HSE06+D3 predicts that ordered Si$_{0.5}$Ge$_{0.5}$S$_{2}$ (space group No. 4) has a mean distance from S to its 2 nearest neighbours of 2.173 Å.
PBEsol predicts that CrMn (space group No. 129) ((4,4) superlattice) has a volume of 11 Å³/atom.
r2SCAN+rVV10 gives Zn$_{2}$YLaAs$_{2}$O$_{2}$ (space group No. 99) ((1,1) superlattice) a volume of 18 Å³/atom.
HSEsol predicts that ordered Cs$_{0.5}$Rb$_{0.5}$MgSb (space group No. 99) has a bulk modulus of 21 GPa.
TPSS gives Pd$_{2}$Pt$_{2}$W (space group No. 12) a density of states within about 0.4 eV of the Fermi level of 0.735 states/eV per atom.
TM gives AuMgB$_{4}$ (space group No. 191) ((2,2) superlattice) a volume of 10 Å³/atom.
revTPSS predicts that Pt$_{6}$Sr$_{2}$BC (space group No. 99) ((1,1) superlattice) (remark: doubtful: it includes the strain energy of another functional's geometry) has a formation energy of -0.3 eV/atom.
MACE-MPA-0 (machine-learned potential) gives CoSeS (space group Pmn21) a volume of 15 Å³/atom.
PET-MAD-S 1.6 (machine-learned potential) gives ordered ScTa$_{0.5}$Nb$_{0.5}$N$_{2}$ (space group No. 160) ((1,1) superlattice) a volume of 11 Å³/atom.
PBEsol gives ordered Fe$_{2}$NiAl$_{0.5}$Ga$_{0.5}$ (space group No. 115) ((2,2) superlattice) a volume of 11 Å³/atom.
PBEsol gives ordered In$_{0.5}$Ga$_{0.5}$As (space group No. 156) ((1,1) superlattice) a shear modulus (Hill average) of 31.26 GPa, a Young's modulus (Hill average) of 79.94 GPa, a Poisson's ratio (Hill average) of 0.279, a Vickers hardness (empirical estimate) of 4.720 GPa, a longitudinal speed of sound in a polycrystal of 4.321 km/s and a transverse speed of sound in a polycrystal of 2.393 km/s.
mBEEF gives ZrGe$_{2}$ (space group No. 70) a density of states within about 0.4 eV of the Fermi level of 0.345 states/eV per atom.
MS-B86bl predicts that ordered Ti$_{3}$Te$_{0.5}$S$_{0.5}$ (space group No. 38) ((1,1) superlattice) has a density of states within about 0.4 eV of the Fermi level of 0.844 states/eV per atom.
r2SCAN+D3(BJ) gives a 2D slab of Sb$_{2}$S$_{2}$Te (parallel bilayer, S-on-Te stacking) a binding energy of the two layers of 0.310 J/m².
PET-MAD-S 1.6 (machine-learned potential) gives HfZrGe4 (space group Amm2) (1 + 1 superlattice) a volume of 18 Å³/atom.
PBEsol predicts that ordered AgSbTe$_{0.5}$Se$_{0.5}$ (space group No. 14) ((2,2) superlattice) has a formation energy of 0.0 eV/atom.